tetragonal ZrPd₂Si₂ (zirconium palladium silicide) [I4/mmm], germanium on the silicon site, substitution level 1/10
functional: r2SCAN
density of states N(E) averaged over approximately EF ± 0.4 eV: 0.481 states/eV per atom

hexagonal CsCoF₃ (cesium cobalt fluoride) [P6₃/mmc], (112̄0)-oriented surface, 6.2 Å thick film
functional: r2SCAN
magnetic moment: 0.60 μB per atom

rhombohedral AgF₂H(112̄0) surface [R3̄m], 7.4 Å thick film
functional: revTPSS
valence band maximum below the vacuum level: 5.93 eV

trigonal intermetallic La₂Pt₃NiIn₂ [P3m1]
functional: r2SCAN
density of states N(E) averaged over approximately EF ± 0.2 eV: 0.490 states/eV per atom

rock-salt GaTe, platinum on the gallium site, substitution level 1/27
functional: PBEsol
remark: doubtful
density of states N(E) averaged over approximately EF ± 0.4 eV: 0.402 states/eV per atom

φ-AgIn₂ [I4/mcm], lithium on the indium site, substitution level 1/16
functional: r2SCAN
substitution energy: -0.44 eV

Ag3Sn4 [C2/m]
functional: HSE06
density of states N(E) averaged over approximately EF ± 0.2 eV: 0.334 states/eV per atom

monoclinic ordered Ge₂.₅Si₁.₅C₃ [Cm]
functional: GFN1-xTB (tight binding)
density of states N(E) averaged over approximately EF ± 0.4 eV: 0.107 states/eV per atom

trigonal intermetallic Sc₂Rh₃Ga [P3̄m1]
functional: PBEsol
remark: without LO-TO splitting
ω_max(Γ): 278 cm^-1

Sc6CuTe2 [P-62m], neutral Sc vacancy (11-fold site), 27-atom cell, from the pure elements
functional: PBEsol
energy of formation: 1.90 eV

monoclinic intermetallic Mo₂Co₃Pt₄ [C2/m]
functional: PET-OMat-S (machine-learned potential)
modulus of rigidity (Hill average): 105.5 GPa
aggregate Young's modulus Y (VRH): 274.6 GPa
highest Γ-point phonon frequency of the simulation cell: 227.4 cm^-1
Poisson's ratio from the Hill-averaged bulk and shear moduli: 0.302
longitudinal sound speed in the polycrystalline material: 4.936 km s⁻¹
speed of sound (shear waves, polycrystal): 2.631 km s⁻¹

CaZrP₂ (calcium zirconium phosphide), film, in (112̄0) orientation,, ≈9-Å-thick layer, indices in the ordered crystal's lattice basis
functional: r2SCAN
conduction band minimum below the vacuum level: 3.92 eV

Ba2CdBi2 [Cmc21]
functional: r2SCAN
theoretical direct gap Eg,dir: 0.331 eV

orthorhombic V₅Ge (vanadium germanide) [Cmmm], (010)-oriented surface, 6.1 Å thick film
functional: MACE-MPA-0 (machine-learned potential)
surface energy per unit area: 2.85 J m-2

monoclinic intermetallic TiPt₂Zn₂ [C2/m]
functional: SevenNet-l3i5 (machine-learned potential)
ΔHf: -0.67 eV per atom

CoPd3Ni4 [C2/m], Fe substituting for Co, 1 in 4
functional: r2SCAN
lattice parameter along the a axis: 5.293 angstrom
unit-cell edge length b: 5.295 angstrom
c lattice constant: 7.564 angstrom
average nearest-neighbor distance at the 12-coordinate dopant site: 2.575 angstrom
ΔV/V (per-atom volumes): 0.189 %